First-principles data

transition-state theory on r2SCAN+rVV10 gives the reaction O-H* + HfCp(NMe2)3 → O-Hf(C5H5)(NMe2)2* + HNMe2 (HfCp(NMe2)3 = (cyclopentadienyl)tris(dimethylamido)hafnium) at a full inhibitor layer of acetic acid (bound by AcOH + OH* → C2H3O2* + H2O; 3.4 per nm²) on amorphous SiO2 with 4.1 OH per nm² (1.45 nm² cell, gas at 10 Pa) (remark: not checked against measurements; an unconfirmed saddle; one patch of a glass that a learned potential made; the slab has a lower form; with estimated vibrations) an activation energy for reaction out of the adsorbed state from the Arrhenius equation at 250 °C of 0.65 eV, a log10 of the attempt frequency for reaction from the adsorbed state in s⁻¹ at 250 °C of 10.2, a common logarithm of the forward reaction rate coefficient (per second, from the adsorbed state) at 250 °C of 3.9, a log kb (base 10, backward reaction, s⁻¹) at 250 °C of 12.0 and a log10 of the reaction probability per impingement at T = 250 °C of -8.6.